Computed values

With r²SCAN, we obtain for Al<sub>2</sub>Ru<sub>2</sub>Ca<sub>2</sub>B(001) [I4/mmm, #139] a work function of 2.80 eV.

Calculations on Zr<sub>2</sub>Si<sub>3</sub>S(010) [Cmcm, #63] with r²SCAN yield a work function of 4.79 eV.

Calculations on the (001) surface of BaSb3 [C2/m] with r2SCAN+rVV10 yield a work function of 2.84 eV.

Calculations on Ga<sub>5</sub>Ho<sub>3</sub>(113) [Cmcm, #63] with r²SCAN yield a work function of 3.86 eV.

With r²SCAN, we obtain for In<sub>4</sub>Pt<sub>2</sub>Zr<sub>5</sub>(211) [Pnma, #62] a work function of 3.94 eV.

Calculations on TiRu<sub>2</sub>Sb(102) [I4/mmm, #139] with r²SCAN yield a work function of 4.10 eV.

Calculations on the (10-12) surface of NiAs-type TiAs [P63/mmc] with r²SCAN yield a work function of 4.08 eV.

With r²SCAN, we obtain for the (001) surface of SrTi3SiN2 [P4/nmm] a work function of 2.48 eV.